CoNi2Pt3 (space group C2/m, No. 12) | DFT (r2SCAN) (remark: doubtful: it includes the strain energy of another functional's geometry) | formation energy -0.11 eV/atom
wurtzite ZnO (space group P63mc) | DFT (r2SCAN) | refractive index at a wavelength of 589 nm 1.975 | refractive index at a wavelength of 193 nm 2.069 | extinction coefficient κ (λ = 193 nm) 0.415; vs expt.: refractive index = 2.013 (zincite, at 589 nm)
B2Ca3Pd9Sn (space group P-3m1, No. 164), Zr substitutional on Ca (12-fold site), sublattice concentration 1/6 | DFT (r2SCAN) | N(E) within ~0.4 eV of EF 0.331 states/eV per atom
MnSe (space group P63mc) | PET-OMat-S+D3(BJ) (machine-learned potential) (remark: not the ground state) | formation energy -0.36 eV/atom; vs expt.: MnSe (Fm-3m): formation enthalpy = -154.9 kJ/mol
F3LiMoNa2O3 (space group R3, No. 146) | DFT (LDA) (remark: doubtful: the cell and its end members may not have kept one structure) | alloy formation enthalpy from the R3 parent compounds Na3MoO3F3 and Li3MoO3F3 8.773 meV atom⁻¹
PtTi2 (space group I4/mmm, No. 139) | DFT (r2SCAN) | lattice constant a 3.145 angstrom | lattice constant c 9.619 angstrom
ordered Ga0.6Al0.4P0.8Sb0.2 (space group Imm2, No. 44) | hybrid DFT (HSE06) | calculated widest DOS gap near the Fermi level EF 1.459 eV | calculated HOMO-LUMO energy gap ΔEHL 1.459 eV
PtSe6Ti3 (space group R-3, No. 148), neutral Pt-on-Ti antisite (site 2 of 2), supercell size: 30 atoms, reference: pure elements | hybrid DFT (HSE06) (remark: doubtful: it includes the strain energy of another functional's geometry) | formation energy 3.20 eV
AlNbO6Sr2 (space group Fm-3m, No. 225), Na substitutional on Sr, 25% Na substitution | DFT (r2SCAN) | lattice constant a 7.759 angstrom | average bond length at the dopant site (12 nearest neighbors) 2.759 angstrom | ΔV_atom/V_atom -1.071 %
AlN4Sc2Y (space group Cmmm, No. 65), Si substitutional on N (next to 1 Al, 4 Sc and 1 Y), sublattice concentration 1/16 | r²SCAN+SOC | substitution energy E_sub 7.13 eV
Al8MgSr3 (space group R3m, No. 160), Tl substitutional on Al (site 2 of 4), sublattice concentration 1/32 | HISS | N(E) within ~0.4 eV of EF 0.451 states/eV per atom
Al8C3N4 (space group R-3m, No. 166), Br substitutional on C (4-fold site), sublattice concentration 1/9 | r²SCAN+D3(BJ) | substitution energy E_sub 3.80 eV